{"formula": "beta-V2O5", "sg": "P21/m", "case": "Ag substituting for V (4-fold site), 1 in 8", "xc": "HSE06+D3(BJ)", "remark": "doubtful: it includes the strain energy of another functional's geometry", "substitutional energy [eV]": 11.00}
{"formula": "SrLa₅Au₆", "sg": "C2/m", "case": "Pt substituting for Au (next to 6 Au, 6 La and 2 Sr), substitution level 1/18", "xc": "PET-MAD-S 1.6 (machine-learned potential)", "substitutional energy [eV]": -0.73}
{"formula": "gamma-Ti₃O₅", "case": "Cd substituting for Ti (site 1 of 2), substitution level 1/12", "xc": "BEEF-vdW", "remark": "doubtful: it includes the strain energy of another functional's geometry", "substitutional energy [eV]": 3.65}
{"formula": "ZrTe", "sg": "P-6m2", "case": "V substituting for Zr, 1 in 18", "xc": "BLYP", "remark": "doubtful: it includes the strain energy of another functional's geometry", "substitutional energy [eV]": 1.95}
{"formula": "ScHCl", "sg": "R3̄m", "case": "Lu substituting for Sc, substitution level 1/8", "xc": "DFT (r2SCAN)", "remark": "doubtful: it includes the strain energy of another functional's geometry", "substitutional energy [eV]": 0.03}
{"formula": "monoclinic ZrO₂", "case": "Sn substituting for Zr, substitution level 1/8", "xc": "DFT-PBEsol", "substitutional energy [eV]": 5.84}
{"formula": "Hf₂TiGeO₈", "sg": "Cmmm", "case": "Si substituting for Ge, substitution level 1/4", "xc": "DFT-PBEsol", "remark": "doubtful: two programs disagree under PBEsol", "substitutional energy [eV]": -2.40}
{"formula": "1T-HfS₂", "sg": "P3̄m1", "case": "Rh substituting for Hf, substitution level 1/9", "xc": "r²SCAN+D3(BJ)", "substitutional energy [eV]": 5.10}
{"formula": "Ca₂Ru₃O₈", "sg": "P1", "case": "P substituting for O (site 7 of 8), substitution level 1/16", "xc": "DFT-PBEsol", "remark": "doubtful", "substitutional energy [eV]": 3.05}
{"formula": "C15 TiCo₂", "case": "Hf substituting for Ti, substitution level 1/8", "xc": "optB88-vdW", "remark": "doubtful: it includes the strain energy of another functional's geometry", "substitutional energy [eV]": -0.22}
{"formula": "In₆GaAs₃Sb₄", "sg": "P1", "case": "Te substituting for As (next to 1 Ga and 3 In), substitution level 1/6", "xc": "vdW-DF3-opt2", "remark": "doubtful: it includes the strain energy of another functional's geometry", "substitutional energy [eV]": -0.03}
{"formula": "kesterite Cu₂ZnGeS₄", "case": "Si substituting for Ge, substitution level 1/4", "xc": "hybrid DFT (HSE06)", "remark": "doubtful: it includes the strain energy of another functional's geometry", "substitutional energy [eV]": -0.92}
{"formula": "ordered Sc₀.₁₂₅Ga₀.₆₂₅Al₀.₂₅N", "sg": "Cm", "case": "Sn substituting for Ga (site 5 of 5), substitution level 1/10", "xc": "hybrid DFT (HSE06)", "remark": "doubtful: it includes the strain energy of another functional's geometry", "substitutional energy [eV]": 3.66}
{"formula": "Mn₅Ir", "sg": "P6̄2m", "case": "Zn substituting for Mn (next to 2 Ir and 10 Mn), substitution level 1/30", "xc": "DFT (r2SCAN)", "remark": "doubtful: the reference from which the result counts may be unsound", "substitutional energy [eV]": 0.19}
{"formula": "Zr5Ge3", "sg": "Fmmm", "case": "Si substituting for Ge (9-fold site), 1 in 12", "xc": "r²SCAN+SOC", "remark": "doubtful: it includes the strain energy of another functional's geometry", "substitutional energy [eV]": -0.12}
{"formula": "Sc3N2", "sg": "P-3m1", "case": "P substituting for N, 1 in 14", "xc": "hybrid DFT (HSE06)", "remark": "doubtful: it includes the strain energy of another functional's geometry", "substitutional energy [eV]": 2.39}
{"formula": "ordered In₀.₅Ga₀.₅S₀.₅Se₀.₅", "sg": "C2/m", "case": "P substituting for S, substitution level 1/6", "xc": "DFT (LDA)", "remark": "doubtful: it includes the strain energy of another functional's geometry", "substitutional energy [eV]": 1.98}
{"formula": "4H-SnS₂", "case": "As substituting for Sn, substitution level 1/8", "xc": "SevenNet-0 (machine-learned potential)", "remark": "doubtful: it includes the strain energy of another functional's geometry", "substitutional energy [eV]": 1.26}
{"formula": "MgSc₂Ru₄Al", "sg": "P4/mmm", "case": "Si substituting for Al, substitution level 1/4", "xc": "r²SCAN+SOC", "remark": "doubtful: it includes the strain energy of another functional's geometry", "substitutional energy [eV]": -0.44}
{"formula": "ScPdGa₄", "sg": "P2₁/m", "case": "Pb substituting for Ga (10-fold site), substitution level 1/16", "xc": "r²SCAN+SOC", "remark": "doubtful: it includes the strain energy of another functional's geometry", "substitutional energy [eV]": 0.91}
{"formula": "Y3CuAl3", "sg": "P-1", "case": "Si substituting for Al (next to 2 Al), 1 in 12", "xc": "DFT (LDA)", "remark": "doubtful: it includes the strain energy of another functional's geometry", "substitutional energy [eV]": -1.21}
{"formula": "BaCaZnS₃", "sg": "Cmcm", "case": "Ga substituting for Zn, substitution level 1/6", "xc": "r²SCAN+SOC", "substitutional energy [eV]": 1.37}
{"formula": "kotulskite (PdTe)", "case": "Se substituting for Te, substitution level 1/16", "xc": "DFT-PBEsol", "substitutional energy [eV]": 0.27}
{"formula": "Ba₃Ga₂Ge₂", "sg": "Immm", "case": "Zn substituting for Ga, substitution level 1/10", "xc": "r²SCAN+rVV10", "remark": "doubtful: it includes the strain energy of another functional's geometry", "substitutional energy [eV]": 0.51}